DFT results

## intralayer interstitial Mo_i in unsupported monolayer MoSi2N4
dielectric-dependent range-separated hybrid r2SCAN results
remark: a charge is only barely stable
equilibrium charge state at midgap: 0.00 e
maximum stable charge state: 2 e
most negative stable charge state: -1 e

## Ti/2H-WSe2 (adatom on a free-standing monolayer, ε_xx = ε_yy = +2%)
rev-vdW-DF2 results
equilibrium charge state at midgap: 0.00 e

## Pt adatom on freestanding monolayer 1T-ZrS2
rev-vdW-DF2 results
equilibrium charge state at midgap: 0.00 e

## free-standing monolayer 2H-MoTe2 with C replacing Te next to a vacancy of Te in the opposite Te plane
rev-vdW-DF2 results
equilibrium charge state at midgap: 0.00 e

## W/2H-WS2 (adatom on a free-standing monolayer, ε_xx = ε_yy = +4%)
hybrid DFT (HSE06) results
remark: a further charge may be stable; a charge is only barely stable
equilibrium charge state at midgap: 0.00 e
maximum stable charge state: 1 e
most negative stable charge state: 0.00 e

## Fe_Mo with an adjacent Se vacancy in freestanding single-layer 2H-MoSe2
hybrid DFT (HSE06) results
remark: a charge is only barely stable
equilibrium charge state at midgap: 0.00 e
maximum stable charge state: 1 e
most negative stable charge state: -2 e

## W substituting for Mo in an isolated 2H-MoS2 monolayer biaxially compressed by 2%
rev-vdW-DF2 results
equilibrium charge state at midgap: 0.00 e

## Fe_Pt defect in a free-standing 1T-PtS2 monolayer
rev-vdW-DF2 results
equilibrium charge state at midgap: 0.00 e

## F adatom, S side, on free-standing monolayer Janus 2H-WSSe
r2SCAN+rVV10 results
equilibrium charge state at midgap: 0.00 e

## As on Ga's site in free-standing monolayer GaSe
dielectric-dependent range-separated hybrid r2SCAN results
equilibrium charge state at midgap: 0.00 e
maximum stable charge state: 2 e
most negative stable charge state: -2 e

## In adatom on freestanding monolayer 1T-HfSe2
rev-vdW-DF2 results
equilibrium charge state at midgap: 1 e

## Pt adatom on a freestanding GaS monolayer
dielectric-dependent range-separated hybrid r2SCAN results
equilibrium charge state at midgap: 0.00 e
maximum stable charge state: 1 e
most negative stable charge state: -2 e

## Al adatom, Se side, on free-standing monolayer Janus 2H-MoSSe
rev-vdW-DF2 results
equilibrium charge state at midgap: 1 e

## zinc-blende Ge0.5Si0.5, point defect Ce_Si, using elemental reference phases for the atomic chemical potentials
r2SCAN with HSE06 band edges results
remark: not converged with the cell's size; not checked against measurements
thermodynamically stable charge state at E_F = E_VBM + E_g/2: 0.00 e

## adatom of Zr on free-standing monolayer ZrNCl (β)
r2SCAN+rVV10 results
remark: a further charge may be stable
equilibrium charge state at midgap: 2 e